First-principles data

## monoclinic Pt3CoSiGe3 in Pm
GGA-PBEsol results
volume: 14.9 Å³/atom